crystal & space group & functional & result \\
\hline
monoclinic CrHfKS4 & Pm, no. 6 & DFT-r2SCAN & ΔE_hull 0.0 meV per atom; cohesive energy Ec 4.77 eV atom⁻¹; D_calc 3.90 g/cc; E_form (SOC) -1.550 eV atom⁻¹ \\
tetragonal Au4CuSi3Sr2 & P-4m2, no. 115 & DFT-r2SCAN & dNN(Au–Si) 2.47 Å; dNN(Cu–Au) 2.55 Å; dNN(Sr–Cu) 3.34 Å \\
trigonal AsIrMgO6 & P-31c, no. 163 & DFT-r2SCAN & mean Bader basin volume V_Bader of Mg 5.0 Å³; mean Bader basin volume V_Bader of Ir 11.4 Å³; mean Bader basin volume V_Bader of As 6.0 Å³; mean Bader basin volume V_Bader of O 12.1 Å³ \\
triclinic CePt5Sb & P-1, no. 2 & DFT-r2SCAN & electric field gradient Vzz at Sb -25.9 ×10²¹ V/m²; asymmetry parameter of the electric field gradient at Sb 0.04; magnitude of the Sb quadrupole coupling constant 340 MHz; highest-frequency Sb NQR line 102 MHz \\
monoclinic FeNi2Te3 & P2_1/m, no. 11 & r2SCAN+rVV10 & elastic stiffness C46 4.5 GPa \\
Ca2LaTaO6 & C2/m & DFT-r2SCAN & hole effective mass at 12° from the normal to the ab plane 2.1 mₑ; hole effective mass along the b axis 2.1 mₑ; mh at 12° to [100] 7.3 mₑ \\
PdGe2 & Cmce & DFT-r2SCAN & average interband ε₂ between 800 and 2500 nm 37 \\
rhombohedral Ce3Cs3PbTe8 & R-3m, no. 166 & r2SCAN+rVV10 & spin polarization of the current 52 % \\
tetragonal K2CaZr(C2O4)4·8H2O & I-4, no. 82 & r2SCAN+rVV10 & mean Bader basin volume V_Bader of K 19.5 Å³; mean Bader basin volume V_Bader of Ca 11.4 Å³; mean Bader basin volume V_Bader of Zr 9.8 Å³; mean Bader basin volume V_Bader of H 2.1 Å³; mean Bader basin volume V_Bader of C 5.4 Å³; mean Bader basin volume V_Bader of O 17.2 Å³ \\
monoclinic CeP2Se6Tl & P2_1/c, no. 14 & r2SCAN+rVV10 & phosphorus 3p occupation number per atom 3.0; selenium 4p occupation number per atom 4.4; VBM-referenced center of mass of the occupied Se 4p partial DOS -2.72 eV \\
monoclinic Bi2HoK3Se6 & C2/m, no. 12 & r2SCAN+rVV10 shifted to the HSE06 gap & static refractive index n(0) 2.72; clamped-ion dielectric permittivity ε(∞) 7.38; refractive index n (λ = 589 nm) 3.05; long-wavelength refractive-index anisotropy 0.266; optical birefringence at 589 nm 0.418; absorption threshold for vertical transitions at α = 1 μm⁻¹ 2.94 eV \\
orthorhombic ErGeRu & Pnma, no. 62 & DFT-r2SCAN & interband imaginary permittivity ε″ at 0.5 eV 45; interband imaginary permittivity ε″ at 0.75 eV 27; interband imaginary permittivity ε″ at 1 eV 22; interband imaginary permittivity ε″ at 1.25 eV 26; interband imaginary permittivity ε″ at 1.5 eV 21; interband imaginary permittivity ε″ at 2 eV 16 \\
monoclinic Sr3TeO6 (strontium orthotellurate) & P2_1/c, no. 14 & DFT-r2SCAN & ΔE_hull 6 meV per atom; cohesive energy Ec 5.02 eV atom⁻¹; D_calc 5.42 g/cc; E_form (SOC) -2.545 eV atom⁻¹ \\
orthorhombic SiY3 & Pnma, no. 62 & DFT-r2SCAN & plasma energy ħω_p 1.23 eV; rms Fermi velocity ⟨v_F²⟩^(1/2) 2.08 ×10⁵ m/s; bulk resistivity × electron mean free path 70.8 ×10⁻¹⁶ Ω m²; ħω_p,min 1.07 eV; maximum plasma frequency 1.31 eV; best-axis ρλ 60.0 ×10⁻¹⁶ Ω m² \\
tetragonal In4SnSr5 & P4/mmm, no. 123 & DFT-r2SCAN & interband imaginary permittivity ε″ at 3 eV 5.6; interband imaginary permittivity ε″ at 5 eV 4.5 \\
tetragonal CoCrNiO4 & P4_122, no. 91 & r2SCAN+U & ΔE_hull 22 meV per atom; D_calc 5.50 g/cc \\